DFT results

Task: estimate the r2SCAN with HSE06 band edges result for Fe on Al's site in InAl3P4 in P-43m (an ordered alloy) (remark: less sure for a partly filled d or f shell; the host's gap may be too narrow; this method missed its lab check).
Answer: transition level above valence band (0/-1) 1.33 eV and transition level below conduction band (0/-1) 1.08 eV

Task: estimate the r2SCAN with HSE06 band edges result for a Nb dopant on a Zn site in ordered Mg0.125Zn0.875Se in No. 216 (an ordered alloy, on the 4b site with 4 Se neighbours at a mean 2.47 Å) (remark: less sure for a partly filled d or f shell; a charge may not be stable; an unsure finite-size correction; the host's gap may be too narrow).
Answer: transition level above valence band (+3/+2) 0.21 eV and transition level below conduction band (+3/+2) 2.28 eV

Q: What does HSE06 give for a pair made of a Mg dopant on a Si site and a Ti dopant on a Si site in β-Si3N4 (in its lowest form at each charge) (remark: its two charges lie on unlike sites or axes; not checked against measurements)?
A: The transition level above valence band (0/-1) is 1.09 eV, the pressure coefficient of the transition level's height above the valence band (0/-1) is 21 meV/GPa and the pressure coefficient of the transition level's depth below the conduction band (0/-1) is -8 meV/GPa.

Q: What does r2SCAN+rVV10 with HSE06 band edges + a hydrogenic model with r2SCAN's band mass give for an Er dopant on a Mo site in rhombohedral MoS2 (remark: the carriers may be the host's own; this method missed its lab check; 4f levels left out)?
A: The transition level above valence band (0/-1) is 0.08 eV and the transition level below conduction band (0/-1) is 1.34 eV.